Simulation summary

[RPBE on rescaled r2SCAN geometries] TiAl3 in I4/mmm, B migration by the interstitial mechanism (remark: not checked against measurements): diffusion barrier in the (001) plane without zero-point correction = 1.30 eV, migration energy Em within the (001) plane including r2SCAN ZPE = 1.26 eV